K2SrHgCl6 (space group R3) was studied in r²SCAN+rVV10, where its m_e* equals 0.84 m0.
CoPO4 (space group I-4, tetragonal) was studied in r²SCAN+U, where its m_e* equals 9.60 m0.
Within r²SCAN+rVV10, Bi2AsS2 (space group C2/m, monoclinic) is found to have a m_e* of 0.23 m0.
Within DFT-r2SCAN, SrHfO3 (space group Imma, orthorhombic) is found to have a m_e* of 0.61 m0.
vesignieite (BaCu3V2O8(OH)2) (space group C2/m, monoclinic) was studied in DFT-r2SCAN, where its m_e* equals 17.00 m0.
Within r²SCAN+rVV10, C6H6N4NiS2 (space group P212121, orthorhombic) is found to have a m_e* of 36.00 m0.
Within r²SCAN+U, FeAlO(PO4) (space group P21/c, monoclinic) is found to have a m_e* of 1.10 m0.
LiPbBrF2 (space group Cmcm, orthorhombic) was studied in DFT-r2SCAN, where its m_e* equals 0.97 m0.